DFT results

We ran r²SCAN on an AlYZn11(021) slab (C2/m, No. 12) and found that its surface energy per unit area is 1.08 J/m².
When Ag2HgSnTe4 (I-42m, No. 121) is calculated with r2SCAN+rVV10, the atomic volume is 33.3 Å3/atom.
We ran HSE06 on CaO4Rh2 (Pnma, No. 62) and found that its calculated lowest direct bandgap is 2.80 eV.
We ran r²SCAN on a GeOsSc(11-21) slab (P-62m, No. 189) and found that its surface energy per unit area is 1.90 J/m².